Compound & Space group & Case & Theory & Remark & Maximum zone-center phonon frequency (no LO-TO splitting) [cm-1] \\
\hline
MgZn$_3$S$_2$Se$_2$ & P3m1, no. 156 & in the CdZn$_3$S$_2$Se$_2$ lattice & r²SCAN & without LO-TO splitting & 345 \\
Cu₂ZnGeS₃Te & Cm, monoclinic & under +3% shear between [001] and [010] & r²SCAN & without LO-TO splitting & 351 \\
Ir$_6$Zn$_3$Al$_2$Ga & Immm, no. 71 & strained +2.4% in shear between [001] and [010] & SevenNet-l3i5 (machine-learned potential) & without LO-TO splitting & 322 \\
CaMgSbCl & R$\bar{3}$m, no. 166 & in the CaMgAsCl lattice & PET-OMAD-S+D3(BJ) (machine-learned potential) & doubtful: it relaxed to a cell whose proportions differ from the given one's by over 8%; without LO-TO splitting & 311 \\
Cu$_3$In$_3$SiSe$_8$ & P$\bar{4}$, no. 81 & in the Cu$_3$Ga$_3$SiSe$_8$ lattice & r²SCAN & without LO-TO splitting & 444 \\
LaHg$_3$Al & I4mm, no. 107 & in the LaZn$_3$Al lattice & MACE-MPA-0 (machine-learned potential) & without LO-TO splitting & 424 \\
InAl$_5$P$_4$Bi$_2$ & P3m1, no. 156 & - & r²SCAN & without LO-TO splitting & 440 \\
CuNiGe$_3$O$_8$ & Cm, no. 8 & biaxially strained by -1.5% in the (100) plane & PBEsol & without LO-TO splitting & 720 \\
tetraarsenic pentasulfide & P2$_1$, no. 4 & in the P$_4$S$_5$ lattice & r2SCAN+D3(BJ) & without LO-TO splitting & 394 \\
ZrV$_2$Al$_2$ & P4/mbm, no. 127 & - & HSE06 & without LO-TO splitting & 467 \\
NbIr & Cmmm, no. 65 & - & HSE06 & without LO-TO splitting & 232 \\
Cs$_2$TaOBrF$_4$ & I4mm, no. 107 & - & PBEsol & without LO-TO splitting & 894 \\